Computed values

According to r²SCAN, a tungsten digermanide(100) slab in I4/mmm, #139 (6.6 Å thin film) has an electron work function of 4.9 eV.
At the PBEsol level, the (10-10) surface of HfZr2CN2 in P-3m1 (8.4 Å film) shows an electron work function of 3.7 eV.
According to LDA, a freestanding sheet of InMnPCl in R3m, #160 (1-layer-thick film) (remark: doubtful) has an electron work function of 5.0 eV.
At the PBEsol level, the (11-20) surface of CrMnTe2 in P-3m1 (6.1 Å film) shows an electron work function of 4.3 eV.
According to LDA, a RuPd2NiGe2(001) slab in P-4m2, #115 (6.4 Å thin film) has an electron work function of 5.0 eV.
At the PBE level, a W5Mo(010) slab in Cmmm, #65 (6.8 Å thin film) shows an electron work function of 4.8 eV.
When Co (fcc, Fm-3m) is measured, the work function is 5 eV. According to r²SCAN+rVV10, the (110) surface of Co in Fm-3m (5.0 Å film) has an electron work function of 4.6 eV.
Experimentally, CuO (C2/c) has a work function of 5.34 eV (photoemission). At the PBE+D3(BJ) level, a cupric oxide(101) slab in P42/mmc, #131 (10.3 Å thin film) shows an electron work function of 5.5 eV.